Calculated properties

HSE06@PBE run on ordered In0.25Ga0.5Al0.25As (Cm) finished: calculated Eg^dir = 1.083 eV
PBE+U run on Ag2CrF7Mg (Imma) finished: cell volume per atom = 13.8 A^3/atom
DFT (PBE) run on Hf2YZr (Pmm2), uniaxial ε_[001] = +3.6%, ε⊥ = 0 finished: N(E) within ~0.2 eV of EF = 0.919 states/eV per atom, average electron speed at the Fermi level = 2.671 10⁵ m/s, E_strained − E_unstrained = 13.32 meV per atom, stress along the uniaxial loading direction (positive for tension) = 4.496 GPa
DFT (PBEsol) run on Fe3NiPt (P4mm) finished: a-axis lattice constant = 2.651 Å, c lattice constant = 17.06 Å, crystal density = 11.67 g cm⁻³, average nearest-neighbor distance ⟨dNN⟩ = 2.510 Å
DFT-LDA run on KLiNb2S6 (R32) finished: cell volume per atom = 20.2 A^3/atom
DFT (PBE) run on ordered Hg0.5Cd0.5S (P3m1), lattice parameters set to HgZnS2 values finished: average nearest-neighbor distance ⟨dNN⟩ = 2.469 Å, avg. NN distance at the Cd site (4 neighbors) = 2.464 Å
DFT (PBEsol) run on Nd2V2O7 (Fd-3m), +1.5% biaxial strain in the (001) plane (remark: doubtful) finished: E_strained − E_unstrained = 6.268 meV per atom
PET-OMat-S (machine-learned potential) run on sodium manganese trifluoride (NaMnF3) (Pm-3m) finished: G_VRH = 23.76 GPa, Young's modulus E in the Hill approximation = 63.45 GPa, highest Γ-point phonon frequency of the simulation cell = 530.0 cm^-1, Poisson's ratio (Hill) = 0.335, aggregate compressional wave velocity VP = 5.636 km/s, aggregate shear-wave velocity VS = 2.807 km/s
DFT (PBE) run on Pt4GeSi (P-6m2), on the lattice of Co4GeSi finished: N(E) within ~0.2 eV of EF = 0.352 states/eV per atom
r2SCAN meta-GGA run on ordered InTe0.5S0.5 (R-3m) finished: N(E) within ~0.2 eV of EF = 0.483 states/eV per atom, average electron speed at the Fermi level = 6.973 10⁵ m/s
DFT (PBE) run on SnTe2 (Fd-3m) finished: cell volume per atom = 33.8 A^3/atom
MEAM (force field) run on Fe3Mn (P-6m2) finished: relative energy vs. the C2/m polymorph = -14.69 meV per atom